We ran r²SCAN+U+rVV10 on Rb2CrTiCl6 (C2/m) (remark: the magnetic order is undecided) and found that its net spin moment is 0.0 Bohr magnetons per atom.

When SrRu2B2 (Fddd) is calculated with r2SCAN meta-GGA, the net spin moment is 0.0 Bohr magnetons per atom.

We ran DFT (r²SCAN) on TiVMo2O6 (R3) (start: r²SCAN) and found that its starting DFT (r2SCAN) gap for G0W0 is 0.91 eV.

We ran DFT (PBE) on Y2Ti5AlGe2 (I4/mmm) and found that its largest site-resolved magnetic moment is 0.10 μB, its magnetization is 0.04 T, its absolute DOS spin polarization at EF is 1 % and its ferromagnetic stabilization energy relative to the lowest competing magnetic order is 4 meV per magnetic atom.

When PaBeGe (I4_1md) is calculated with r2SCAN meta-GGA, the net spin moment is 0.2 Bohr magnetons per atom.

We ran r²SCAN+rVV10 on RbCu2AuTe2 (C2/m) and found that its mass density is 7.27 g/cm³, its E_hull (compound itself excluded from the hull) is 41 meV/atom and its cohesive energy is 3.37 eV per atom.

When V3PS3 (P6_3/m) is calculated with r2SCAN meta-GGA, the E_f is -1.1 eV per atom.

We ran DFT (PBE) on YAgGe (P6_3mc) and found that its mass density is 6.98 g/cm³, its cohesive energy is 4.11 eV per atom and its density of states at the Fermi level is 0.13 per eV per atom.

We ran r2SCAN meta-GGA on FeB2 (Pnma) (NM calculation) and found that its mass density is 6.12 g/cm³, its cohesive energy is 5.59 eV per atom and its density of states at the Fermi level is 0.343 per eV per atom.

When Li5MgSnBi (Pmm2) is calculated with HSE06 hybrid DFT, the E_f is -0.5 eV per atom.

When Ca2BeP2 (Ibam) is calculated with r²SCAN+rVV10, the mass density is 2.52 g/cm³, the E_hull (compound itself excluded from the hull) is -52 meV/atom and the cohesive energy is 4.24 eV per atom.

We ran DFT (PBE) on monoclinic GaTe and found that its net spin moment is 0.0 Bohr magnetons per atom.

When Co6P (P4/mmm) (transition: Curie) is calculated with PBE force theorem, mean field, the mean-field TC from force-theorem exchange parameters is 1106 K.

When KAlTe2 (I-42d) is calculated with HSE06 hybrid DFT, the net spin moment is 0.0 Bohr magnetons per atom.

When GeP (C2/m) is calculated with r2SCAN meta-GGA, the mean atomic volume is 27 A^3/atom.

When KLaNbMoO6 (P21) is calculated with r2SCAN meta-GGA, the E_f is -2.8 eV per atom.